First-principles data

A (10-10) film of CuNiTe2 (about 7 Å thick, with S for the outermost Te) was studied in GGA-PBE, where its work function φ equals 5.29 eV.